Calculated properties

Crystal & Symmetry & Case & Method & Remark & Distance from the Ni atom to its nearest neighbour, Sb (charge -1) [Å] & Displacement of the Ni atom from the lattice site (charge -1) [Å] \\
\hline
tetragonal GaAlSb$_2$ & No. 115 & substitutional nickel on the gallium site (NiGa), alloy with an ordered atomic arrangement & DD-RSH-CAM & this charge state isn't settled & 2.64 & 0.11 \\